| compound | symmetry | system | method | remark | result |
|---|---|---|---|---|---|
| gas-phase protolysis Ir(acac)(CO)2 + HCOOH → Ir(HCOO)(CO)2 + Hacac | - | Hacac: acetylacetone (enol), acac: acetylacetonate | transition-state theory with Eckart tunneling on PW6B95-D3(BJ)//ωB97X-D3(BJ) | the same calculation in ωB97M-V missed its lab check on rates; a lower saddle may exist | log10 of the rate constant in cm³ molecule⁻¹ s⁻¹ (100 °C, high-pressure limit) -20.0; log10 of the rate constant in cm³ molecule⁻¹ s⁻¹ (200 °C, high-pressure limit) -18.8; log10 of the rate constant in cm³ molecule⁻¹ s⁻¹ (300 °C, high-pressure limit) -18.0; log10 of the rate constant in cm³ molecule⁻¹ s⁻¹ (400 °C, high-pressure limit) -17.5 |
| molecular O₂ at an interstitial site in a-In-Zn-O (In:Zn atomic ratio 1:5) | - | at a site beside a void where it rests at charge 0 as a triplet O2 molecule, with O bonded to no metal, and O bonded to Zn at 2.27 Å | HSE06 (relaxed in HSE06) | a learned potential made the glass; not checked against measurements, and a related check on crystals missed; one site in one model | transition level below conduction band (0/-2) 0.93 eV; transition level below conduction band (0/-1) 0.88 eV; transition level below conduction band (-1/-2) 0.98 eV |
| diamond cubic Si | Fd-3m | vacancy of Si next to interstitial F, in its lowest form at each charge | DD-r2SCAN | the spin is unsure | relaxation volume (charge -1, Fermi level at the valence band top) -1.0 Å³; relaxation volume (charge -1, Fermi level at the conduction band bottom) 1.8 Å³; slope of the formation energy with tensile biaxial strain in the (001) plane (charge -1, Fermi level at the valence band top) 8 meV/%; slope of the formation energy with tensile strain under uniaxial stress along [110] (charge -1, Fermi level at the valence band top, minimum over orientations) -29 meV/%; slope of the formation energy with tensile strain under uniaxial stress along [110] (charge -1, Fermi level at the valence band top, maximum over orientations) 36 meV/% |
| elementary step *Al(CH₃)₂ + *RuOF₄ → *Al(CH₃)₂F + *RuOF₃ on the Ru(0001) surface | - | - | optB88-vdW//rev-vdW-DF2 | the same calculation in rev-vdW-DF2 missed its lab check; no saddle, as the path falls straight to the products; a reactant or product has no intact minimum; further bonds break past the saddle; the top lies below the separated reactants or products | energy of the proposed path's top above the separately adsorbed reactants -0.12 eV |
| amorphous Ga₂O₃ | - | O atom (bonded to 4 Ga; 3.62 Å from the defect) at interstitial H (charge -1; as H on metal; nearest metals Ga at 1.6 Å, Ga at 2.8 Å, Ga at 2.9 Å, Ga at 3.0 Å and Ga at 3.2 Å) | LAK on r2SCAN geometries | such values missed their lab check; a learned potential made the glass; usually not the lowest form at this charge | quadrupole coupling C_Q of ¹⁷O -2.39 MHz |
| gas-phase reaction SiH2(NMe2)2 → Si(NMe2)2 + H2 | - | - | r2SCAN-D4//PBE0-D3(BJ) | - | reaction enthalpy at 298 K 138.7 kJ/mol |
| Ti + Se system (two neutral atoms in free space) | - | lowest electronic state found, spin-unrestricted | scalar-relativistic LDA | unlike r2SCAN's | net number of unpaired spins (1.1 Å apart) 2; net number of unpaired spins (1.4 Å apart) 0.00; net number of unpaired spins (1.5 Å apart) 0.00; net number of unpaired spins (1.6 Å apart) 0.00 |
| freestanding (101)-oriented HfO₂ thin film 8 cation layers thick, cut from the ferroelectric orthorhombic Pca2_1 phase | - | polar axis c, with 3 HCl taken up on each face per 36 Å² cell, faces named by its polarization as cut | PBEsol on r2SCAN+rVV10 geometries | not checked against measurements | energy of the crystal that it was cut from relative to the bulk monoclinic (P21/c) phase 60.0 meV per cation |
| intermediate in the gas-phase ligand-exchange reaction Nb(CH₃O)₅ + Al(CH₃)₃ → Nb(CH₃O)₄(CH₃) + Al(CH₃O)(CH₃)₂ | - | singlet, with both the old and the new bonds | ωB97X-D3(BJ) | - | Al-O distance (bond that the reaction forms) 1.83 Å; Al-O Mayer bond order (bond that the reaction forms) 0.60 |
| Mo(110) (clean surface) | - | surface Mo atom (bonded to 10 Mo, and to 3 C of the adsorbate; 0.1 Å above the adsorbate-free surface's top heavy atom) beside intact adsorbed acetylacetone (enol), coverage 0.89 per nm² | r2SCAN+rVV10 | - | shortest bond length Mo-Mo 2.71 Å; longest bond length Mo-Mo 3.22 Å; shortest bond length Mo-C (to the adsorbate) 2.22 Å; longest bond length Mo-C (to the adsorbate) 2.52 Å |
| 3C-SiC (space group F-43m) with 0.926% of the C atoms replaced by Al (4.5×10²⁰ cm⁻³) | - | periodic array of neutral dopants, at the undoped r2SCAN lattice, no spin-orbit coupling | r²SCAN | not checked against measurements; one dopant per cell can't show mixed charge states | number of free carriers per dopant in the host's bands 0.00 |
| a-InGaZnO₄ cooled at a rate of 3 × 10¹² K/s | - | O atom (neighbours Ga at 1.78 Å (which has 4 O), Zn at 2.02 Å (4 O), In at 2.18 Å (5 O); 2.22 Å from the defect) at an O vacancy (charge +2; the missing O was bonded to 2 In and 1 Ga; nearest metals In at 2.5 Å, In at 2.6 Å, Ga at 2.6 Å, Ga at 3.2 Å and Zn at 3.2 Å), 1 eV broadening, energy scale calibrated to ZnO's measured peak | r2SCAN with a full core hole | such values missed their lab check; a learned potential made the glass | onset of the O K-edge absorption (where the cross-section reaches 0.25 Mb) 531.55 eV; centroid of the O K-edge absorption (over 528 to 548 eV) 538.45 eV; peak energy of the O K-edge absorption (1st of 4 peaks) 534.2 eV; peak energy of the O K-edge absorption (2nd of 4 peaks) 536.7 eV; peak energy of the O K-edge absorption (3rd of 4 peaks) 538.4 eV; peak energy of the O K-edge absorption (4th of 4 peaks) 543.7 eV |
| the sublimation Ga2(OSiMe3)2H4(s) → Ga2(OSiMe3)2H4(g) | - | molecular crystal, space group C2/c, 2 formula units per primitive cell, hypothetical packing copied from the Al analogue | r2SCAN-D4//rev-vdW-DF2 | the same calculation in rev-vdW-DF2 missed its lab check on differences between like compounds | static sublimation energy (no vibrations) 82.5 kJ/mol; sublimation enthalpy at 298 K (estimated as the static energy minus 2RT) 77.5 kJ/mol; D4 dispersion part of the static sublimation energy 64.0 kJ/mol |
| polar orthorhombic (Pca21) Hf0.5Zr0.5O2 with Si on 6.25% of the cation sites | - | (111) film at 0% biaxial strain, one quasi-random Hf15Zr15Si2O64 cell, uniform polarization reversal with the polar and spacer layers swapping roles | r²SCAN | not checked against measurements | energy of the reversed state relative to the start, with the dopants left in place -1.9 meV per formula unit; spontaneous polarization (half the charge switched along c) 38.9 μC/cm² |
| 4H-SiC (P63mc) with As on 0.781% of the Si sites (3.8×10²⁰ cm⁻³) | - | periodic array of neutral dopants, site beside 4 C (quasi-cubic), at the undoped r2SCAN lattice, site symmetry 3m | r²SCAN | not checked against measurements; another form is close in energy, and other methods may prefer it | lattice strain along c if the cell were freed 0.037 %; lattice strain perpendicular to c if the cell were freed 0.034 %; linear lattice strain per dopant density 0.92 Å³; theoretical change in the band gap from the dopants' lattice strain alone 0.000 eV |
| methylated a-SiO₂ (SiOCH model) with 2.8 Si-CH₃ and 1.4 OH per nm² | - | H2 adsorbed on a full inhibitor layer of methanesulfonic acid (bound by MeSO3H + OH* → CH3SO3* + H2O; 0.7 per nm²), 1.45 nm² cell, gas at 10 Pa | transition-state theory on optB88-vdW//r2SCAN+rVV10 | r2SCAN+rVV10 missed its lab check on layers' densities and losses; one patch of a glass that a learned potential made; the slab may have a lower form | log10 of the equilibrium fractional coverage by the intact molecule, ignoring reactions (250 °C) -6.3 |
| the gas-phase dissociation Fe(CO)4(NCMe) → Fe(CO)3(NCMe) + CO | - | NCMe: acetonitrile | r2SCAN-D4//ωB97X-D3(BJ) | not checked against measurements; the double hybrid and the other functionals disagree | bond dissociation energy at 0 K 1.42 eV |
| Sc-doped wurtzite AlN with Sc on 8.33% of cation sites | - | (0001) film at -3% biaxial strain, one quasi-random Al44Sc4N48 cell | r2SCAN+rVV10 | this method missed its lab check | electromechanical coupling kt² 3.5 % |
| orthorhombic Ta₃N₅ | Cmcm, #63 | Cr_Ta, on the 8f site with 6 N neighbours at a mean 2.09 Å | r²SCAN | - | Bader charge of the Cr atom (defect charge +1) 1.91 e; Bader charge of the Cr atom (defect charge 0) 1.86 e; Bader charge of the Cr atom (defect charge -1) 1.81 e; Bader charge of the Cr atom (defect charge -2) 1.67 e |
| 4-formula-unit perovskite SrTiO₃ cell containing 1 Ga and 1 Nb in place of Ti atoms | - | lowest arrangement found, stress-free, space group P4/m, pseudocubic axes a ≤ b ≤ c | LDA | not checked against measurements; functionals disagree on whether it's polar; omits the quantum motion that keeps real SrTiO3 non-polar; includes local shifts around the defects | ionic polarization from formal charges 0.0 μC/cm² |
| gas-phase dissociative ionization e⁻ + SnMe(NMe2)3 → Sn(NMe2)3⁺ + CH3 + 2 e⁻ | - | - | ωB97M-V//ωB97X-D3(BJ) | not checked against measurements | thermochemical threshold energy at 0 K 9.00 eV |
| otherwise H-covered 4H-SiC(0001) with bilayer steps | - | reaction SiCl4(g) → SiCl3* + Cl* (dissociative adsorption) at two neighbouring atoms of a step's edge (bare C and bare C), 2.62 nm² cell | RPBE//r2SCAN+rVV10 | r2SCAN+rVV10 missed its lab check on barriers; a spin crossing wasn't calculated | activation barrier (from the adsorbed state) 1.97 eV; transition-state energy (relative to the separated reactants) 2.18 eV; reverse barrier 1.96 eV; overall barrier (largest rise from any state to a later one) 2.18 eV |
| Al–Sc co-doped polar o-phase HfO₂ (Pca2_1) with Al on 3.12% and Sc on 3.12% of cation sites, compensated by vacancies on 1.56% of O sites | - | stress-free, one quasi-random Hf30AlScO63 cell | r2SCAN+rVV10 | - | mean Bader charge of Al 2.58 e; mean Bader charge of Hf 2.73 e; mean Bader charge of Sc 2.13 e; mean Bader charge of O -1.37 e |
| α-GeTe | - | Ir_Ge, with the pure elements as reservoirs | r2SCAN+rVV10 with HSE06 band edges | not checked against measurements | formation energy with Fermi level in mid gap 0.93 eV; most stable charge with Fermi level in mid gap -3 e |
| EtSH adsorbed on bare TiN(111), ending in Ti | - | coverage 1.08 per nm², intact | rev-vdW-DF2 | the same calculation in r2SCAN+rVV10 missed its lab check; at best metastable, as a reacted form is lower in r2SCAN+rVV10 | adsorption energy (negative if bound) -1.96 eV |
| gas-phase reaction TaBr5 + H2 → TaHBr4 + HBr | - | - | ωB97M-V//PBE0-D3(BJ) | not checked against measurements | activation enthalpy at 298 K (one step, from separated reactants) 105.1 kJ/mol; Gibbs energy of activation at 298 K and 1 bar (one step, from separated reactants) 139 kJ/mol; Gibbs energy of activation at 500 K and 1 bar (one step, from separated reactants) 164 kJ/mol; Gibbs energy of activation at 700 K and 1 bar (one step, from separated reactants) 190 kJ/mol |
| transition state for diffusion of O into the Ru/Si-terminated CsCl-type RuSi(110) surface | - | 1.4 O atoms/nm², between its most stable site on the surface and that up to 2.15 Å deep | rev-vdW-DF2 | - | vibrational frequency of O in the fixed host (lower of two modes across the path) 464 cm⁻¹; vibrational frequency of O in the fixed host (higher of two modes across the path) 554 cm⁻¹ |
| (110)-oriented InP with a clean surface | - | etch step NF3(g) → F (on 1 In) + NF2 (on 1 P) (NF3 breaking its N-F bond), 1.47 nm² cell | transition-state theory on RPBE//r2SCAN+rVV10 | not checked against measurements | log10 of the rate of crossing the barrier in s⁻¹ (from the gas at 1 Torr, per free site, 25 °C) -4.4; log10 of the rate of crossing the barrier in s⁻¹ (from the gas at 1 Torr, per free site, 250 °C) -1.5; log10 of the rate of crossing the barrier in s⁻¹ (from the gas at 1 Torr, per free site, 600 °C) 0.3 |
| gas-phase dissociative electron attachment e⁻ + Hf(MeCp)Me(OMe) → Hf(MeCp)Me⁻ + OCH3 | - | - | B2GP-PLYP-D3(BJ)//ωB97X-D3(BJ) | not checked against measurements; spin-contaminated | thermochemical threshold energy at 0 K 4.97 eV |
| gas-phase electron-impact dissociative ionization AuCl₂ + e⁻ → Cl⁺ + AuCl + 2e⁻ | - | - | PBE0-D3(BJ)//ωB97X-D3(BJ) | not checked against measurements | thermochemical threshold energy at 0 K 15.63 eV |
| gas-phase dissociative electron attachment e⁻ + n-Si4H10 → SiH3SiH2SiH2SiH2⁻ + H | - | parent molecule: tetrasilane | CCSD(T)//ωB97X-D3(BJ) | not checked against measurements | thermochemical threshold energy at 0 K 1.66 eV |
| perovskite-type SrTiO₃ in which yttrium replaces 2 of the strontium atoms and aluminum replaces 2 of the titanium atoms in 8 formula units | - | one quasi-random cell, stress-free, space group P1, pseudocubic axes a ≤ b ≤ c | LDA | the same calculation in PBEsol on the r2SCAN+rVV10 structure missed its lab check | optical permittivity along a 5.64; optical permittivity along b 5.62; optical permittivity along c 5.59 |